According to HSE, CoPd3 (I4/mmm) has a calculated band gap of 0.00 eV.
At the mBEEF level, PrFeGe2 (Cmcm) shows a magnetic moment of 1.06 μB per atom.